First-principles data

Q: What does DFT (LDA) give for a sheet of tin platinum sulfide (SnPtS4) in C2/m (3L)?
A: The cleavage energy E_cl is 0.25 J m⁻².

Q: What does PET-OMAD-S+D3(BJ) (machine-learned potential) give for a sheet of delta-gallium selenide in P63mc (2L)?
A: The cleavage energy E_cl is 0.48 J m⁻².

Task: estimate the PET-OMat-S+D3(BJ) (machine-learned potential) result for a sheet of lead tetrafluoride in I4/mmm (1L nanosheet).
Answer: cleavage energy E_cl 0.33 J m⁻²

Task: estimate the rev-vdW-DF2 result for a sheet of α-GeSe in Pnma (1 layer) (remark: doubtful).
Answer: cleavage energy E_cl 0.46 J m⁻²